First-principles data

- ordered Hg0.25Mg0.75S0.5Te0.5 (P3m1, No. 156): PET-OMat-S+D3(BJ) (machine-learned potential) formation energy per atom -0.87 eV atom⁻¹